Simulation summary

According to MACE-MPA-0 (machine-learned potential), trigonal Zn6Cd2S5Se3 (space group P3m1) (+0.5% (11-20) biaxial strain) has a strain energy per atom of 0.368 meV/atom and an average in-plane stress (tensile positive) of 0.515 GPa. At the DFT-HSE06 level, W3MoO12 (space group Pmm2) (-3% uniaxial strain along [010]) (remark: doubtful: it includes the strain energy of another functional's geometry) shows a strain energy per atom of 5.060 meV/atom. At the PET-OMat-S (machine-learned potential) level, trigonal Zn8S5Se3 (space group P3m1) (ε_[1-100] = -2%, uniaxial) shows a strain energy per atom of 2.205 meV/atom and a longitudinal stress in uniaxial tension (+) or compression (−) of -1.651 GPa. According to DFT-r2SCAN, orthorhombic NbV2TiSi8 (space group Pmm2) (-2% (001) biaxial strain) (remark: doubtful) has a strain energy per atom of 13.04 meV/atom. At the SevenNet-l3i5 (machine-learned potential) level, rhombohedral CoFeC2O6 (space group R-3) (-0.8% (0001) biaxial strain) shows a strain energy per atom of 0.893 meV/atom and an average in-plane stress (tensile positive) of -1.815 GPa. At the MEAM (force field) level, monoclinic FeNi (space group C2/m) (+3% strain along [010], no Poisson relaxation) shows a strain energy per atom of 8.684 meV/atom and a longitudinal stress in uniaxial tension (+) or compression (−) of 7.654 GPa. At the DFT (LDA) level, trigonal W2SSe3 (space group P3m1) (+1.5% (0001) biaxial strain) shows a strain energy per atom of 6.967 meV/atom and an average in-plane stress (tensile positive) of 3.848 GPa. At the rigid-ion Morse (force field) level, cubic TiZrBa2O6 (space group Fm-3m) (ε_[001] = -3.6%, uniaxial) shows a strain energy per atom of 12.09 meV/atom and a longitudinal stress in uniaxial tension (+) or compression (−) of -8.301 GPa. At the rigid-ion Morse (force field) level, trigonal ZnMg2O3 (space group P3m1) (+1.6% (0001) biaxial strain) shows a strain energy per atom of 2.110 meV/atom and an average in-plane stress (tensile positive) of 1.481 GPa. According to PET-OMAD-S (machine-learned potential), rhombohedral Si2VMo2N5 (space group R3m) (ε_[0001] = -1.5%, uniaxial) has a strain energy per atom of 2.962 meV/atom and a longitudinal stress in uniaxial tension (+) or compression (−) of -7.041 GPa. According to PET-OMat-S (machine-learned potential), NiAs-type CrSb (space group P63/mmc) (+2% uniaxial strain along [11-20]) has a strain energy per atom of 2.051 meV/atom and a longitudinal stress in uniaxial tension (+) or compression (−) of 1.629 GPa. According to Tersoff (force field), Ge-III (+1.5% strain along [110], no Poisson relaxation) has a strain energy per atom of 1.315 meV/atom and a longitudinal stress in uniaxial tension (+) or compression (−) of 1.285 GPa. At the PET-OMat-S+D3(BJ) (machine-learned potential) level, trigonal ZrS2 (space group P-3m1) (-0.5% (0001) biaxial strain) shows a strain energy per atom of 0.473 meV/atom and an average in-plane stress (tensile positive) of -0.720 GPa. At the EAM (force field) level, Ta4Co7Cu (space group C2/m) (-1% biaxial strain in the (100) plane) shows a strain energy per atom of 2.541 meV/atom and an average in-plane stress (tensile positive) of -3.207 GPa. At the DFT-PBEsol level, monoclinic ZnCdCs2O3 (space group Pc) ((100) biaxial strain, ε∥ = +3%, ε⊥ = 0) shows a strain energy per atom of 12.56 meV/atom and an average in-plane stress (tensile positive) of 3.588 GPa. At the MACE-MPA-0 (machine-learned potential) level, GeSi4C (space group P3m1) (+2% biaxial strain in the (0001) plane) shows a strain energy per atom of 5.553 meV/atom and an average in-plane stress (tensile positive) of 2.555 GPa.